compound; space group; system; functional; remark; result; measured
rhombohedral potassium niobium oxide; R3m, no. 160; -; LDA; -; "elastic stiffness c33 285.4 GPa; elastic stiffness c44 47.51 GPa; Poisson's ratio (Hill) 0.340; aggregate compressional wave velocity V_P 7.243 km s⁻¹; shear sound speed (polycrystalline) 3.569 km s⁻¹; Θ_D (elastic) 515.0 K"; -
Ba2PbSn3O9; P4/mmm, no. 123; -; PET-MAD-S 1.6 (machine-learned potential); -; mean atomic volume 13.9 Å3/atom; -
silver tellurite (Ag2TeO3); C2/m, no. 12; -; PBE; doubtful; m_h* (harmonic average over directions) 1.329 m_0; -
LiSbO2; P4mm, no. 99; -0.8% [110] uniaxial strain; rev-vdW-DF2; without LO-TO splitting; maximum zone-center phonon frequency (no LO-TO splitting) 535 1/cm; -
SnPbHf2O6; Amm2, no. 38; ε_biax = +2% in the (010) plane, all other strains zero; r2SCAN; -; "average nearest-neighbor distance ⟨d_NN⟩ 2.084 Å; shortest Sn–neighbor distance in the first coordination shell 2.155 Å; maximum distance from Sn to its first-shell neighbors 2.155 Å"; -
LaYAl2O6; P4/mmm; -; PBE; -; "a-axis lattice constant 5.333 Å; c-axis lattice parameter 3.761 Å; density 5.864 g/cm^3; average nearest-neighbor distance ⟨d_NN⟩ 2.037 Å; shortest La–neighbor distance in the first coordination shell 2.666 Å; maximum distance from La to its first-shell neighbors 2.688 Å"; -
β-quartz germanium oxide; -; -; PBE; -; ΔH_f -1.33 eV atom⁻¹; GeO2 (hexagonal, P3121): formation enthalpy = -132.2 kcal/mol (298 K)
Cd3CuO4; C2/m, no. 12; -; PBE; -; mean distance between the copper site and the 2 closest atoms 2.038 Å; -